Relaxed structures from a DFT study of an N vacancy near the interface of HfO2 on GaN(0001)

They can include metastable forms and reference structures, such as a clean host or a free molecule. Learned potentials proposed many of the starting structures, and made any amorphous part.

A periodic cell (Ga75H4Hf36N74O73, charge -4, net moment 1 μB), relaxed in r2SCAN:
262
Lattice="11.4785 0 0 -0.4415 11.47 0 0.3635 -0.1144 23.3649" pbc="T T T"
N 8.926 2.578 0.044
N 6.701 0.41 0.062
N 5.764 3.353 0.051
N 2.553 3.96 0.08
N 10.952 4.713 0.122
N 4.887 6.365 0.077
N 1.817 7.006 0.1
N 10.238 7.859 0.073
N 0.983 10.238 0.1
N 0.548 1.563 0.157
N 6.985 8.622 0.199
N 4.152 9.335 0.184
N 7.988 5.622 0.254
N 9.303 10.908 0.305
N 3.651 0.958 0.356
Ga 4.359 4.553 0.695
Ga 0.539 8.413 0.691
Ga 8.8 9.059 0.709
Ga 8.458 0.829 0.778
Ga 10.708 2.891 0.792
Ga 7.527 3.769 0.765
Ga 1.239 5.244 0.769
Ga 9.81 6.098 0.808
Ga 5.818 10.068 0.835
Ga 2.783 10.575 0.764
Ga 5.375 1.611 0.862
Ga 2.221 2.186 0.872
Ga 6.608 6.843 0.944
Ga 3.542 7.591 0.859
Ga -0.364 11.366 0.967
N 8.424 0.746 2.742
N 7.53 3.802 2.738
N 4.403 4.564 2.695
N 1.311 5.301 2.73
N 0.471 8.377 2.684
N 8.837 9.122 2.707
N 2.694 10.653 2.749
N 5.338 1.531 2.796
N 2.226 2.242 2.806
N 10.631 2.982 2.762
N 9.726 6.086 2.756
N 6.616 6.844 2.845
N 3.536 7.606 2.788
N 5.782 9.962 2.79
N 11.06 11.399 2.862
Ga 6.664 0.26 3.433
Ga 3.565 0.968 3.413
Ga 8.853 2.522 3.408
Ga 5.748 3.328 3.399
Ga 2.654 4.045 3.389
Ga 11.034 4.786 3.393
Ga 7.969 5.573 3.434
Ga 4.835 6.321 3.437
Ga 1.755 7.087 3.386
Ga 10.177 7.878 3.369
Ga 7.087 8.652 3.421
Ga 4.011 9.397 3.413
Ga 0.941 10.124 3.414
Ga 9.266 10.895 3.41
Ga 0.462 1.732 3.453
N 2.643 4.051 5.337
N 11.011 4.799 5.343
N 1.744 7.094 5.334
N 10.145 7.867 5.322
N 6.635 0.229 5.372
N 3.54 0.982 5.363
N 0.441 1.742 5.388
N 8.823 2.512 5.366
N 5.729 3.309 5.352
N 7.931 5.58 5.382
N 4.83 6.346 5.379
N 7.069 8.634 5.375
N 3.981 9.383 5.364
N 0.899 10.147 5.355
N 9.268 10.907 5.36
Ga 8.402 0.717 6.019
Ga 5.308 1.513 5.992
Ga 2.212 2.271 6.002
Ga 10.592 3.022 6.021
Ga 7.495 3.792 6.02
Ga 4.391 4.57 6.023
Ga 1.3 5.314 5.997
Ga 9.705 6.094 6.008
Ga 6.591 6.858 6.038
Ga 3.489 7.61 6.047
Ga 0.423 8.364 6
Ga 8.837 9.127 6.037
Ga 5.739 9.907 6.014
Ga 2.66 10.659 6.009
Ga 11.041 11.414 6.003
N 5.308 1.512 7.929
N 2.201 2.281 7.944
N 1.253 5.29 7.917
N 0.369 8.39 7.909
N 2.644 10.666 7.948
N 11.031 11.426 7.948
N 8.396 0.695 7.963
N 10.576 3.001 7.97
N 7.475 3.786 7.971
N 4.366 4.585 7.961
N 9.668 6.096 7.955
N 6.554 6.871 7.997
N 3.439 7.617 7.995
N 8.826 9.133 7.99
N 5.722 9.911 7.953
Ga 3.535 0.997 8.54
Ga 6.612 0.218 8.595
Ga 0.452 1.723 8.594
Ga 8.803 2.485 8.58
Ga 5.671 3.309 8.612
Ga 2.6 4.088 8.627
Ga 10.976 4.813 8.615
Ga 7.902 5.595 8.598
Ga 7.054 8.665 8.638
Ga 3.963 9.384 8.63
Ga 0.869 10.132 8.587
Ga 4.754 6.363 8.681
Ga 10.144 7.854 8.69
Ga 9.294 10.904 8.655
Ga 1.611 7.079 8.759
N 6.638 0.247 10.534
N 3.552 1.035 10.452
N 8.787 2.449 10.534
N 5.623 3.344 10.537
N 7.838 5.594 10.542
N 0.906 10.094 10.516
N 0.481 1.694 10.557
N 2.553 4.152 10.568
N 10.848 4.762 10.563
N 4.713 6.433 10.644
N 7.087 8.707 10.579
N 4.034 9.483 10.576
N 9.333 10.907 10.622
N 10.189 7.817 10.654
Ga 10.583 2.962 11.046
Ga 7.417 3.764 11.032
Ga 5.303 1.544 11.144
Ga 2.265 2.318 11.088
Ga 6.531 6.935 11.091
Ga 0.742 8.137 11.102
Ga 2.648 10.727 11.065
Ga 8.391 0.657 11.166
Ga 1.132 5.483 11.21
Ga 9.581 6.077 11.305
Ga 3.347 7.781 11.318
Ga 5.758 9.983 11.274
Ga 11.122 11.347 11.289
Ga 8.889 9.111 11.352
Ga 4.257 4.697 11.46
O 5.349 1.336 12.944
O 10.668 2.757 12.919
O 7.707 3.645 12.865
O 6.496 7.035 12.94
H 8.847 9.211 12.907
O 2.567 10.931 12.881
O 2.495 2.191 12.951
O 0.669 8.538 13.041
O 8.358 0.629 13.11
O 5.266 4.373 13.093
O 2.974 5.228 13.1
O 9.016 6.091 13.149
O 0.367 0 13.165
O 5.777 10.041 13.153
O 3.491 8.09 13.388
Hf 1.793 6.862 13.64
Hf 8.917 2.466 13.905
Hf 0.798 1.882 13.961
Hf 6.926 5.28 13.967
Hf 3.923 0.811 14.129
Hf 5.278 8.167 14.204
Hf 1.33 10.021 14.307
O 0.112 5.879 14.58
Hf 4.052 4.595 14.73
Hf 6.983 11.114 14.653
O 5.163 6.263 14.807
O 8.941 4.145 15.04
Hf 9.656 6.23 15.031
O 6.977 9.056 14.982
O 1.967 0.803 15.196
O 3.175 10.451 15.199
O 1.477 3.286 15.29
O 10.487 1.863 15.397
O 2.568 5.928 15.442
O 5.654 0.409 15.518
O 4.125 2.514 15.491
O 1.521 8.201 15.507
O 7.828 1.723 15.55
O 6.104 4.151 15.646
O 7.676 6.414 15.681
O -0.032 10.177 15.805
O 8.655 10.728 15.908
O 9.82 7.972 16.207
O 4.413 8.457 16.217
Hf 0.84 4.923 16.265
Hf 6.06 2.249 16.634
Hf 10.801 0.182 16.65
Hf 7.925 8.808 16.665
O 10.085 5.246 16.798
Hf 9.418 3.154 16.89
Hf 3.023 7.244 16.937
Hf 4.298 10.466 16.854
Hf 2.554 2.194 16.958
O 6.355 10.188 17.133
O 4.659 5.77 17.213
Hf 0.105 8.599 17.155
O 2.511 4.285 17.323
Hf 6.723 5.498 17.356
O 7.566 3.502 17.54
O 0.753 6.567 17.525
O 0.892 1.225 17.575
O 3.576 0.517 17.724
O 11.456 3.679 17.669
O 6.898 7.526 17.934
O 2.078 8.942 17.886
O 9.864 1.462 18.039
O 4.511 2.85 18.091
O 10.696 10.22 18.191
O 6.132 0.902 18.287
O 8.509 5.831 18.73
O 8.268 9.555 18.675
Hf 3.853 4.749 18.766
Hf 10.507 5.616 18.809
O 4.493 9.846 18.845
O 3.151 6.754 19.006
O 10.475 7.651 19.125
Hf 11.568 2.282 19.18
O 5.902 4.926 19.227
Hf 6.441 10.572 19.156
O 2.219 2.73 19.328
Hf 4.365 1.208 19.567
O 10.076 3.727 19.621
Hf 7.985 7.573 19.699
Hf 2.921 8.942 19.703
Hf 9.701 10.487 19.934
O 11.436 0.589 20.328
O 8.398 0.189 20.421
O 6.491 8.93 20.44
O 2.378 10.698 20.385
O 1.394 5.138 20.647
O 5.751 0.101 20.709
O 5.587 2.544 20.651
O 1.389 7.9 20.807
O 3.929 4.718 20.939
O 10.086 5.905 21.045
O 9.078 8.754 21.002
Hf 6.163 4.451 21.133
O 4.036 7.907 21.109
O 6.953 6.469 21.167
O 11.207 9.865 21.22
O 2.978 1.484 21.331
O 0.232 2.897 21.27
O 7.941 3.456 21.252
Hf 10.877 7.832 21.274
Hf 2.182 3.353 21.384
Hf 2.653 6.446 21.402
Hf 7.114 1.366 21.489
Hf 1.468 -0.051 21.618
Hf 9.995 3.942 21.644
Hf 5.814 8.027 22.044
H 8.24 5.746 22.629
H 3.976 0.943 22.701
H 9.758 10.807 22.657

A periodic cell (Ga75H4Hf36N74O73, charge +1), relaxed in r2SCAN:
262
Lattice="11.4785 0 0 -0.4415 11.47 0 0.3635 -0.1144 23.3649" pbc="T T T"
N 8.921 2.641 0.047
N 6.72 0.451 0.066
N 0.577 1.669 0.134
N 5.764 3.459 0.059
N 2.556 4.043 0.132
N 10.942 4.759 0.134
N 4.853 6.444 0.15
N 10.261 7.894 0.07
N 0.985 10.295 0.108
N 1.838 7.074 0.234
N 7.01 8.668 0.206
N 4.154 9.383 0.203
N 3.649 1.035 0.315
N 7.994 5.677 0.267
N 9.331 10.97 0.292
Ga 4.36 4.624 0.747
Ga 0.538 8.473 0.727
Ga 8.835 9.11 0.7
Ga 8.481 0.885 0.785
Ga 5.385 1.684 0.826
Ga 10.699 2.957 0.798
Ga 7.538 3.83 0.78
Ga 1.221 5.298 0.835
Ga 9.816 6.142 0.827
Ga 5.839 10.115 0.844
Ga 2.79 10.646 0.757
Ga 2.235 2.256 0.904
Ga 6.63 6.892 0.964
Ga 3.55 7.668 0.961
Ga -0.34 11.46 0.953
N 8.451 0.794 2.745
N 4.422 4.609 2.736
N 0.492 8.43 2.723
N 8.871 9.169 2.708
N 2.716 10.709 2.749
N 5.358 1.577 2.771
N 2.251 2.292 2.832
N 10.654 3.033 2.78
N 7.553 3.844 2.753
N 1.328 5.348 2.788
N 9.754 6.131 2.783
N 5.81 10.007 2.793
N 0.051 -0.009 2.856
N 6.646 6.886 2.861
N 3.562 7.66 2.869
Ga 6.69 0.312 3.421
Ga 3.594 1.019 3.414
Ga 8.881 2.566 3.416
Ga 5.774 3.362 3.403
Ga 2.673 4.091 3.423
Ga 11.055 4.827 3.429
Ga 8 5.612 3.442
Ga 1.768 7.136 3.424
Ga 10.2 7.925 3.388
Ga 7.121 8.699 3.413
Ga 4.04 9.464 3.421
Ga 0.96 10.184 3.419
Ga 9.297 10.944 3.402
Ga 0.483 1.785 3.47
Ga 4.873 6.36 3.457
N 6.673 0.268 5.368
N 3.574 1.02 5.372
N 0.473 1.786 5.414
N 8.868 2.549 5.382
N 5.769 3.331 5.361
N 2.672 4.084 5.38
N 11.062 4.834 5.391
N 7.983 5.605 5.394
N 4.886 6.362 5.398
N 1.782 7.13 5.392
N 10.184 7.902 5.358
N 7.107 8.667 5.373
N 4.022 9.434 5.372
N 0.925 10.187 5.377
N 9.301 10.946 5.361
Ga 11.506 -0.01 6.006
Ga 8.437 0.755 6.016
Ga 5.346 1.536 5.994
Ga 2.246 2.298 6.022
Ga 7.536 3.817 6.018
Ga 4.432 4.581 6.025
Ga 1.345 5.339 6.035
Ga 9.751 6.121 6.024
Ga 6.653 6.886 6.023
Ga 3.563 7.65 5.995
Ga 0.455 8.41 6.014
Ga 8.868 9.171 6.03
Ga 5.787 9.947 6
Ga 2.692 10.701 6.001
Ga 10.626 3.06 6.053
N 5.35 1.511 7.94
N 5.775 9.926 7.948
N 2.681 10.683 7.948
N 11.499 -0.008 7.963
N 8.437 0.724 7.971
N 2.241 2.297 7.98
N 10.627 3.055 8.023
N 7.526 3.796 7.977
N 4.414 4.567 7.973
N 1.339 5.341 8.016
N 9.739 6.105 7.984
N 6.638 6.875 7.988
N 3.561 7.634 7.96
N 0.436 8.4 7.984
N 8.866 9.161 7.994
Ga 1.788 7.141 8.512
Ga 6.664 0.225 8.593
Ga 3.58 1.005 8.551
Ga 0.485 1.759 8.618
Ga 8.847 2.503 8.599
Ga 5.737 3.297 8.593
Ga 7.971 5.59 8.595
Ga 4.864 6.335 8.607
Ga 7.093 8.672 8.628
Ga 4.018 9.42 8.586
Ga 0.906 10.198 8.572
Ga 2.666 4.074 8.683
Ga 11.05 4.853 8.687
Ga 10.15 7.87 8.663
Ga 9.319 10.933 8.661
N 6.67 0.195 10.541
N 3.606 0.977 10.474
N 5.711 3.286 10.536
N 7.93 5.567 10.545
O 1.807 7.271 10.453
N 4.012 9.403 10.541
N 0.902 10.197 10.514
N 0.502 1.749 10.595
N 8.826 2.456 10.571
N 4.818 6.31 10.571
N 10.153 7.831 10.646
N 7.086 8.674 10.578
N 9.341 10.916 10.639
N 2.65 4.06 10.657
N 11.012 4.842 10.665
Ga 5.361 1.486 11.143
Ga 2.317 2.222 11.149
Ga 10.603 3.016 11.084
Ga 7.482 3.761 11.059
Ga 6.618 6.881 11.08
Ga 0.407 8.463 11.115
Ga 2.683 10.688 11.098
Ga 8.4 0.649 11.22
Ga 3.585 7.648 11.157
Ga 11.542 -0.028 11.287
Ga 4.422 4.525 11.345
Ga 5.75 9.937 11.277
Ga 9.629 6.069 11.37
Ga 8.836 9.139 11.362
Ga 1.302 5.266 11.53
O 10.521 2.761 12.945
O 7.459 3.616 12.921
O 6.439 6.886 12.918
H 8.843 9.183 12.915
O 2.647 10.758 12.926
O 5.421 1.298 12.951
O 2.483 1.904 13.002
O 3.427 7.636 13.031
O 0.682 8.55 12.96
O 5.632 9.887 13.132
O 0.381 0.011 13.16
O 8.296 0.561 13.165
O 4.649 4.374 13.21
O 9.061 6.073 13.185
Hf 1.596 6.952 13.826
Hf 8.762 2.415 13.947
Hf 0.674 1.982 13.978
Hf 3.966 0.803 14.063
Hf 6.78 5.223 14.071
Hf 5.204 8.073 14.143
Hf 1.181 10.111 14.29
O 0.033 5.899 14.618
O 1.579 3.618 14.69
O 5.142 6.192 14.85
Hf 7.017 10.998 14.798
O 6.91 8.899 14.962
O 8.771 4.101 15.088
Hf 9.57 6.056 15.1
Hf 3.994 4.438 15.155
O 2.589 5.951 15.3
O 10.341 1.844 15.351
O 1.471 8.235 15.42
O 2.833 10.691 15.35
O 5.603 0.289 15.529
O 1.367 0.961 15.555
O 7.763 1.641 15.638
O 3.991 2.3 15.598
O 5.981 4.014 15.709
O 7.606 6.319 15.727
O 11.288 10.035 15.753
O 8.651 10.606 15.932
O 4.232 8.452 16.008
Hf 0.849 4.737 16.19
O 9.779 7.76 16.349
Hf 11.046 0.225 16.657
Hf 7.884 8.691 16.673
Hf 6.003 2.097 16.754
O 10.241 4.954 16.829
Hf 4.191 10.366 16.833
Hf 9.357 2.996 16.947
O 2.658 4.135 17.014
Hf 2.957 7.15 16.956
O 6.301 10.116 17.062
Hf 2.449 2.014 17.151
O 0.311 3.1 17.249
O 4.557 5.643 17.156
Hf 0.071 8.539 17.169
Hf 6.635 5.436 17.419
O 0.852 6.457 17.353
O 7.507 3.441 17.588
O 3.603 0.42 17.832
O 2.093 8.876 17.853
O 1.035 0.847 18.044
O 9.904 1.359 18.036
O 6.735 7.467 17.963
O 10.673 10.149 18.146
O 4.411 2.712 18.224
O 6.202 0.847 18.358
O 8.493 5.922 18.631
Hf 10.432 5.729 18.747
O 8.233 9.432 18.652
Hf 3.74 4.614 18.812
O 4.497 9.765 18.815
O 3.097 6.645 18.966
O 10.852 7.666 19.093
Hf 6.45 10.479 19.107
Hf 11.564 2.233 19.209
O 5.798 4.849 19.237
O 2.023 3.188 19.326
O 10.163 3.774 19.35
Hf 4.396 0.992 19.695
Hf 2.918 8.848 19.713
Hf 7.815 7.536 19.775
Hf 9.725 10.411 19.889
O 8.42 0.085 20.37
O 11.355 0.57 20.43
O 2.508 10.656 20.442
O 6.481 8.919 20.501
O 5.808 -0.045 20.749
O 5.595 2.406 20.741
O 10.028 5.903 20.923
O 9.144 8.623 20.89
O 3.888 4.648 20.973
O 1.32 5.252 21.046
O 4.1 7.838 21.049
O 1.518 7.91 20.951
O 2.859 1.537 21.127
O 11.585 2.908 21.233
O 7.968 3.404 21.167
Hf 6.126 4.329 21.157
O 6.862 6.4 21.212
O 11.258 9.797 21.152
Hf 10.974 7.768 21.262
Hf 7.185 1.254 21.453
Hf 2.063 3.403 21.492
Hf 9.959 3.967 21.576
Hf 2.747 6.433 21.616
Hf 1.039 11.361 21.576
Hf 5.776 8.04 22.125
H 8.229 5.793 22.641
H 9.772 10.9 22.643
H 3.97 1.022 22.664

A periodic cell (Ga75H4Hf36N74O73, net moment 1 μB), relaxed in r2SCAN:
262
Lattice="11.4785 0 0 -0.4415 11.47 0 0.3635 -0.1144 23.3649" pbc="T T T"
N 8.923 2.642 0.032
N 5.763 3.461 0.046
N 6.722 0.455 0.055
N 0.582 1.667 0.119
N 2.555 4.044 0.123
N 10.941 4.758 0.123
N 4.852 6.445 0.138
N 10.262 7.894 0.062
N 0.986 10.296 0.1
N 1.836 7.072 0.228
N 7.012 8.667 0.196
N 4.155 9.384 0.192
N 3.651 1.035 0.31
N 7.996 5.675 0.257
N 9.331 10.971 0.284
Ga 4.36 4.625 0.744
Ga 0.539 8.474 0.725
Ga 8.835 9.111 0.699
Ga 8.482 0.886 0.781
Ga 5.388 1.686 0.823
Ga 10.701 2.955 0.795
Ga 7.537 3.829 0.776
Ga 1.219 5.297 0.833
Ga 9.816 6.143 0.823
Ga 5.841 10.118 0.839
Ga 2.79 10.646 0.755
Ga 2.237 2.255 0.901
Ga -0.34 11.46 0.948
Ga 6.632 6.891 0.962
Ga 3.547 7.668 0.959
N 8.451 0.796 2.739
N 7.553 3.844 2.746
N 4.421 4.61 2.729
N 0.492 8.431 2.718
N 8.871 9.17 2.703
N 2.716 10.709 2.744
N 5.359 1.578 2.766
N 2.251 2.292 2.826
N 10.655 3.033 2.773
N 1.327 5.347 2.784
N 9.755 6.132 2.776
N 5.81 10.008 2.787
N 0.051 -0.008 2.85
N 6.646 6.887 2.857
N 3.561 7.66 2.865
Ga 6.69 0.312 3.42
Ga 3.595 1.019 3.413
Ga 8.881 2.566 3.416
Ga 5.774 3.363 3.402
Ga 2.673 4.091 3.422
Ga 11.054 4.827 3.429
Ga 8.001 5.612 3.442
Ga 1.768 7.136 3.424
Ga 10.2 7.925 3.388
Ga 7.121 8.7 3.413
Ga 4.04 9.465 3.421
Ga 0.96 10.184 3.419
Ga 9.297 10.945 3.401
Ga 0.484 1.785 3.47
Ga 4.873 6.36 3.456
N 6.674 0.268 5.367
N 3.575 1.02 5.371
N 0.474 1.786 5.414
N 8.869 2.548 5.381
N 5.77 3.331 5.36
N 2.673 4.083 5.378
N 11.062 4.834 5.391
N 7.984 5.605 5.394
N 4.886 6.362 5.398
N 1.782 7.129 5.391
N 10.184 7.902 5.357
N 7.107 8.668 5.373
N 4.022 9.434 5.371
N 0.925 10.187 5.377
N 9.302 10.946 5.36
Ga 11.506 -0.009 6.008
Ga 8.438 0.755 6.017
Ga 5.346 1.536 5.994
Ga 2.247 2.298 6.024
Ga 7.536 3.818 6.019
Ga 4.432 4.581 6.026
Ga 1.345 5.339 6.036
Ga 9.751 6.121 6.026
Ga 6.654 6.887 6.024
Ga 3.563 7.65 5.996
Ga 0.455 8.41 6.015
Ga 8.868 9.171 6.03
Ga 5.787 9.947 6.001
Ga 2.692 10.701 6.002
Ga 10.626 3.06 6.055
N 5.349 1.512 7.943
N 11.499 -0.006 7.967
N 8.437 0.724 7.975
N 2.24 2.298 7.985
N 10.626 3.056 8.028
N 7.525 3.797 7.981
N 4.413 4.567 7.976
N 1.338 5.341 8.02
N 9.739 6.105 7.989
N 6.638 6.876 7.992
N 3.56 7.635 7.964
N 0.434 8.401 7.988
N 8.865 9.162 7.997
N 5.774 9.927 7.951
N 2.68 10.684 7.952
Ga 1.787 7.141 8.514
Ga 6.664 0.226 8.595
Ga 3.58 1.006 8.553
Ga 0.485 1.76 8.621
Ga 8.847 2.504 8.601
Ga 5.737 3.298 8.594
Ga 7.971 5.59 8.597
Ga 4.863 6.336 8.608
Ga 7.093 8.673 8.63
Ga 4.019 9.421 8.588
Ga 0.905 10.198 8.574
Ga 2.666 4.075 8.685
Ga 11.05 4.854 8.691
Ga 10.149 7.871 8.667
Ga 9.319 10.933 8.663
N 6.67 0.196 10.547
N 3.607 0.977 10.479
N 5.711 3.285 10.541
O 1.805 7.267 10.461
N 4.013 9.403 10.547
N 0.902 10.196 10.52
N 0.503 1.748 10.604
N 8.827 2.456 10.578
N 7.929 5.566 10.551
N 4.817 6.309 10.576
N 7.086 8.676 10.584
N 9.342 10.915 10.645
N 2.652 4.059 10.663
N 11.014 4.843 10.675
N 10.15 7.83 10.655
Ga 5.362 1.486 11.145
Ga 10.604 3.017 11.088
Ga 7.483 3.76 11.061
Ga 6.617 6.882 11.078
Ga 0.406 8.462 11.114
Ga 2.683 10.688 11.099
Ga 8.401 0.65 11.221
Ga 2.318 2.223 11.151
Ga 3.584 7.648 11.157
Ga 11.542 -0.029 11.289
Ga 4.424 4.525 11.347
Ga 5.751 9.938 11.28
Ga 9.626 6.067 11.375
Ga 8.835 9.14 11.367
Ga 1.305 5.267 11.534
O 7.457 3.614 12.928
O 6.437 6.892 12.919
H 8.837 9.187 12.922
O 2.649 10.756 12.93
O 5.42 1.3 12.957
O 2.484 1.902 13.008
O 10.52 2.761 12.953
O 3.426 7.639 13.036
O 0.681 8.547 12.964
O 5.635 9.896 13.143
O 0.383 0.008 13.168
O 8.296 0.559 13.172
O 4.654 4.377 13.216
O 9.044 6.067 13.195
Hf 1.597 6.947 13.823
Hf 8.76 2.413 13.95
Hf 0.673 1.979 13.979
Hf 3.964 0.803 14.065
Hf 6.783 5.229 14.067
Hf 5.202 8.075 14.144
Hf 1.183 10.106 14.289
O 0.031 5.9 14.618
O 1.573 3.619 14.688
Hf 7.013 10.995 14.794
O 5.146 6.197 14.854
O 6.909 8.894 14.965
O 8.777 4.095 15.097
Hf 9.569 6.053 15.105
Hf 3.999 4.44 15.159
O 2.59 5.95 15.299
O 10.338 1.839 15.355
O 1.471 8.232 15.425
O 2.829 10.692 15.356
O 5.6 0.288 15.532
O 1.366 0.969 15.563
O 7.759 1.638 15.64
O 3.992 2.302 15.601
O 5.985 4.015 15.712
O 7.607 6.315 15.731
O 11.289 10.036 15.753
O 8.649 10.602 15.931
O 4.231 8.454 16.01
Hf 0.848 4.736 16.188
O 9.779 7.761 16.348
Hf 11.047 0.227 16.657
Hf 7.884 8.693 16.673
Hf 6.003 2.097 16.753
O 10.244 4.955 16.832
Hf 4.189 10.367 16.836
Hf 9.36 2.998 16.953
O 2.656 4.135 17.013
Hf 2.955 7.151 16.954
O 6.298 10.113 17.064
Hf 2.447 2.015 17.158
O 0.309 3.098 17.246
O 4.555 5.64 17.152
Hf 0.072 8.539 17.169
Hf 6.634 5.433 17.42
O 0.854 6.456 17.352
O 7.508 3.439 17.591
O 3.6 0.42 17.835
O 2.092 8.877 17.855
O 1.032 0.844 18.048
O 9.903 1.354 18.036
O 6.733 7.466 17.963
O 10.671 10.148 18.145
O 4.412 2.713 18.224
O 6.2 0.845 18.354
O 8.495 5.924 18.628
O 8.232 9.433 18.651
Hf 3.74 4.614 18.812
Hf 10.434 5.73 18.75
O 4.494 9.766 18.816
O 3.099 6.646 18.96
O 10.856 7.667 19.088
Hf 6.449 10.478 19.109
Hf 11.561 2.232 19.21
O 5.795 4.852 19.235
O 2.022 3.179 19.318
O 10.158 3.77 19.339
Hf 4.397 0.993 19.697
Hf 2.917 8.847 19.715
Hf 7.812 7.534 19.775
Hf 9.725 10.411 19.888
O 8.42 0.085 20.366
O 11.35 0.572 20.432
O 2.511 10.655 20.446
O 6.478 8.917 20.497
O 5.811 -0.043 20.747
O 5.596 2.408 20.735
O 10.034 5.901 20.917
O 1.518 7.904 20.948
O 9.145 8.621 20.885
O 3.887 4.642 20.968
O 1.329 5.248 21.03
O 4.1 7.833 21.043
O 2.859 1.538 21.119
O 11.262 9.796 21.142
O 11.583 2.913 21.227
O 7.967 3.407 21.16
Hf 6.125 4.331 21.162
O 6.864 6.397 21.206
Hf 10.975 7.768 21.264
Hf 7.188 1.261 21.451
Hf 2.063 3.401 21.494
Hf 9.957 3.965 21.584
Hf 2.751 6.428 21.617
Hf 1.039 11.363 21.577
Hf 5.773 8.044 22.131
H 8.228 5.794 22.633
H 9.77 10.902 22.634
H 3.975 1.02 22.659
